hybrid DFT (HSE06) predicts that a Zn_i (q = 0) center in MgZn3O4 (Cc) (32 atoms per supercell, pure elements as reference) (remark: doubtful: it includes the strain energy of another functional's geometry) has a formation energy of 4.44 eV.
DFT (LDA) gives a Vac_Ca (q = 0) center in CaPtPdAl2 (P4/nmm) (40 atoms per supercell, pure elements as reference) (remark: doubtful: it includes the strain energy of another functional's geometry) a formation energy of 3.74 eV.
hybrid DFT (HSE06) predicts that a neutral Pt-on-Ru antisite in RuPt4Pd (P4/mmm) (54-atom cell, from the pure elements) (remark: doubtful: it includes the strain energy of another functional's geometry) has a formation energy of -0.04 eV.
hybrid DFT (HSE06) predicts that a Vac_Zn (q = 0) center (site 1 of 3) in MgCd4Zn3O8 (P3m1) (48 atoms per supercell, pure elements as reference) (remark: doubtful: it includes the strain energy of another functional's geometry) has a formation energy of 6.56 eV.
PET-OMAD-S (machine-learned potential) gives a Vac_Zn (q = 0) center (site 3 of 7) in MgZn7S5Se3 (P3m1) (48 atoms per supercell, pure elements as reference) a formation energy of 3.71 eV.
DFT (r2SCAN) gives a Vac_Ba (q = 0) center (site 1 of 2) in Ba3Sc2NbO9 (P-3m1) (30 atoms per supercell, pure elements as reference) a formation energy of 10.08 eV.
DFT (LDA) predicts that a S_Sb (q = 0) center (next to 3 S and 3 Te) in Ge2Sb4S3Te5 (Cm) (42 atoms per supercell, pure elements as reference) (remark: doubtful: it includes the strain energy of another functional's geometry) has a formation energy of 1.54 eV.
DFT (r2SCAN) gives a Hf_i (q = 0) center in Hf4BC3 (Pm-3m) (32 atoms per supercell, pure elements as reference) (remark: doubtful) a formation energy of 8.16 eV.
PET-OMAD-S (machine-learned potential) gives a Xe_i (q = 0) center in SrLaCu2As2 (P-3m1) (24 atoms per supercell, pure elements as reference) a formation energy of 5.73 eV.
PET-OMat-S (machine-learned potential) predicts that a Se_Hf (q = 0) center in HfZrS2Se2 (P21/m) (24 atoms per supercell, pure elements as reference) (remark: doubtful: it includes the strain energy of another functional's geometry) has a formation energy of 5.41 eV.
PET-OMat-S (machine-learned potential) predicts that a neutral P-on-As antisite in InGaPAs (P-4m2) (32-atom cell, from the pure elements) has a formation energy of -0.08 eV.
vdW-DF3-opt2 predicts that a neutral S-on-Sn antisite (next to 2 S and 4 Te) in Sn3Ge3STe5 (P1) (24-atom cell, from the pure elements) has a formation energy of 1.33 eV.